Ba2Si5N8 (Pmn21) / DFT (r2SCAN) / bulk modulus B 174 GPa
Ba3PdSe4 (Pmmm) / r²SCAN+rVV10 / bulk modulus B 45 GPa
hexagonal antiperovskite Ba3SbN / DFT (r2SCAN) / bulk modulus B 29 GPa
Na3AcBi2Se4S2 (C2/m) / DFT (r2SCAN) / bulk modulus B 37 GPa
Ni3Ir7 (C2/m, monoclinic) / DFT (r2SCAN) / bulk modulus B 312 GPa
Mg3Ti2O6 (C2/m, monoclinic) / r²SCAN+U / bulk modulus B 172 GPa
TaVO5 (P4/n, tetragonal) / DFT (r2SCAN) / bulk modulus B 53 GPa
HfZn3 (Cmcm) / DFT (r2SCAN) / bulk modulus B 121 GPa